Compound; Space group; System; Theory; Atomic volume [Å^3/atom]
FeSi; No. 221; -; rSCAN; 10.3
AlAsIn3P3; No. 38; (010) in-plane biaxial strain of -2.4%; r2SCAN; 24.2
AgNb6Pt; No. 200; -; PET-OMAD-S (machine-learned potential); 17.1
BiCdSbSn; No. 8; -; rev-vdW-DF2; 38.5